First-principles data

Li$_6$TeO$_6$ (space group R-3, no. 148)
functional: GGA-PBE
theoretical density: 3.21 g/cm^3
energy relative to the most stable decomposition products: -44 meV per atom
cohesive energy: 4.17 eV atom⁻¹